Computed values

Crystal & Method & Result \\
\hline
oxygen on the Ru(0001)-supported Pd monolayer following 30 L O2 exposure at 200 K & the mean of r2SCAN and BEEF-vdW & adsorption energy of the last O atoms added -0.77 eV; average O adsorption energy -0.76 eV \\
Si hop along Si⁰–Si³⁺–O (entry 17, d(Si–Si) = 2.34 Å, ∠Si–O–Si = 129°) in model H of the SiO2/Si(110) interface at a strain of -3.0% & HSE06 & defect formation energy E_form, taking the atom in crystalline silicon as the reference 4.04 eV; total-energy change for the migration step -0.350 eV; energy barrier for the hop 2.14 eV \\
germanium diffusion via O–Si⁴⁺–O around site 16 in SiO2/Si(110) interface model D (∠Si–O–Si = 129° and 152°) & HSE06 & defect formation energy E_form, taking the atom in crystalline silicon as the reference 3.67 eV \\
B substituting for Si in plane 3 (site 1, 4 Si neighbors) at the a-Ti0.50Si0.50/Si interface, sample 14 & HSE06 + spin-orbit coupling & ΔE_seg (bulk reference) -0.68 eV; electron injection barrier shift 0.425 eV \\
P for Ge in the film (site 3, with 1 Ti and 3 Si as neighbours) at a contact of amorphous Ti0.50(Si,Ge)0.50 on Si0.5Ge0.5, sample 7 & HSE06 + spin-orbit coupling & ΔE_seg (bulk reference) -1.39 eV; electron injection barrier shift -0.143 eV \\
O2 on Ir(111) capped with one atomic layer of Rh at 3/4 ML O coverage & BEEF-vdW (VASP, free layers: 2, k points: 12, layers: 4) & barrier to O2 dissociation 1.2 eV; ΔE for dissociative adsorption of O2 -1.23 eV; electron work function prior to the arrival of O2 6.85 eV \\
a Σ5(310) grain boundary in Cu with C in hole 1 & r2SCAN (CP2K, on a learned potential's structure, mesh ang: 40, transmission mesh ang: 180) & specific resistance AR 0.614 fΩ m² \\
Mo Σ19(116) GB + S (interstitial, site 1) & r2SCAN & volume expansion per unit boundary area 0.612 Å; specific resistance AR 1.172 fΩ m² \\
P for Si in plane 3 (site 4, with 4 Si as neighbours) at a contact of amorphous Ti0.50Si0.50 on Si, sample 14 & HSE06 + spin-orbit coupling & ΔE_seg (bulk reference) -0.91 eV; electron injection barrier shift -0.110 eV \\
Se for Si in the film (site 1, with 2 Ti and 2 Si as neighbours) at a contact of amorphous Ti0.50Si0.50 on Si, wide sample 9 & r2SCAN (VASP, relaxed) & ΔE_seg (bulk reference) -2.03 eV; electron injection barrier shift -0.094 eV; V_doped − V_undoped 2.25 Å3 \\
4-fold supercell of a Σ3(111) copper grain boundary containing a monovacancy at the most compressed site & r2SCAN (our DFT code, on a learned potential's structure, transmission mesh ang: 130) & specific resistance AR 0.185 fΩ m² \\
As diffusion along Si²⁺-NH-Si⁴⁺ (NH replacing O) at a rough Si(001)/SiO2 interface (across 6, Si-O-Si angle 132°) & HSE06 (VASP, on a learned potential's structure, mesh: 2) & energy barrier for the hop 1.78 eV \\